Formula; Case; Method; Remark; Centre of the Zr d level in the conduction band measured from the top of the valence band [eV]; Energy above the valence band edge of the bottom of the conduction-band Zr d level [eV]; top of the Zr d states in the conduction band, measured from the valence band maximum [eV]; Zr d-level occupancy (level in the CB) [%]; Zr character of the Zr d level in the conduction band [%]
InGaZnO4 (R3m) with Zr on 4% of the Zn sites (4.9×10²⁰ cm⁻³); crystal with Ga and Zn in separate layers, periodic array of neutral dopants, at the undoped r2SCAN lattice, no spin-orbit coupling; LAK on r²SCAN geometries; not checked against measurements; 4.69; 4.58; 4.76; 0.0; 57